First-principles data

According to DFT (r2SCAN), the (Liᵢ–In_{Ga}) defect complex in β-gallium sesquioxide (+1 charge state, on the gallium site with 6 oxygen neighbors between 1.94 and 2.07 Å) has a QTAIM charge of a single Ga atom 3.8 Å away from the defect centre of 1.89 e, a QTAIM charge of a single O atom 4.0 Å away from the defect centre of -1.30 e and a QTAIM charge of a single O atom 4.5 Å away from the defect centre of -1.31 e.

According to r2SCAN on r2SCAN+rVV10 geometries, a Ga atom (in C2H6Ga; bonded to 2 C, and to 2 O of the surface) of the adsorbed product of the step O-H* + GaMe3 → O-GaMe2* + CH4 on bixbyite-phase In₂O₃(111) after hydroxylation, with 3.4 OH/nm² in bridging positions (coverage 0.56 × 10¹⁴ cm⁻²) (remark: the product may have lower forms) has a ground-state QTAIM charge of Ga of 1.49 e, a net Bader charge of the core-ionized gallium atom, core-hole charge included of 1.80 e and a Bader electron gain ΔN of the adsorbate in response to core ionization (overestimates the transferred charge) of 0.27.